Simulation summary

intermediate in the aqueous cleavage of the Si-B bond of SiH2(OH)-BH3⁻ (a cluster model of boron-doped silicon) by OH⁻, 3 further explicit waters, etchant at 1 mol/L, direct path with no adduct; at this point: with the bond whole / ωB97M-V/SMD//B3LYP-D4 (remark: continuum solvation is poor at so high a charge) / Wiberg index of the scissile Si–B bond to the leaving group: 0.24 / intrinsic atomic orbital partial charge on the central silicon atom: 1.24 e / leaving-boron IAO charge: -0.37 e
first transition state in the aqueous cleavage of the Si-B bond of SiH2(OH)-BH3⁻ (a cluster model of boron-doped silicon) by HF2⁻, 3 further explicit waters, etchant at 1 mol/L, direct path with no adduct; at this point: H transfer / ωB97M-V/SMD//B3LYP-D4 (remark: continuum solvation is poor at so high a charge) / Wiberg index of the scissile Si–B bond to the leaving group: 0.94 / intrinsic atomic orbital partial charge on the central silicon atom: 1.01 e / leaving-boron IAO charge: -0.60 e